Mo5W3N8 (P-6m2) | r2SCAN | length of lattice vector a 2.848 Å | c 22.98 Å
Ga5P4As (Cm) | WC (remark: doubtful: it includes the strain energy of another functional's geometry) | formation energy from the elements -0.37 eV atom⁻¹
brucite MgH2O2 (P-3m1), sheet, 3 layers | LDA | EA 1.15 eV
VCrO3 (R3c) | HSE06 | maximum spin magnetic moment on a single atom 2.406 Bohr magnetons
zincblende SiGe(110) surface (F-43m), 9.9 Å film with H-terminated surfaces | WC | calculated smallest direct gap 1.034 eV
AlTa6SiC4 (P-6m2), N atom occupying a C lattice site (NC) (site 1 of 2), on 1 of 16 sublattice sites | r2SCAN | ΔE_sub -0.44 eV
TaSi(0001) surface (P63/mmc), 19.7 Å thick | PBE | work function 4.77 eV
ZrV (Pm-3m) | revPBE (remark: doubtful: it includes the strain energy of another functional's geometry) | ΔH_mix from the Im-3m end members V and Zr 114.4 meV atom⁻¹